Task: estimate the LAK on r²SCAN geometries result for an O atom (bonded to 2 In and 1 Zn; to 2 In, 1 Ga and 1 Zn without the defect; 2.72 Å from the defect) at an O vacancy (charge +2; the missing O was bonded to 1 In, 1 Ga and 1 Zn; nearest metals Ga at 2.1 Å, In at 2.4 Å, Zn at 2.4 Å, Zn at 2.8 Å and In at 3.2 Å) in amorphous InGaZnO4 of low density (5.24 g/cm³) (remark: such values missed their lab check; a learned potential made the glass).
Answer: electric quadrupole coupling constant C_Q of the O-17 nucleus 5.55 MHz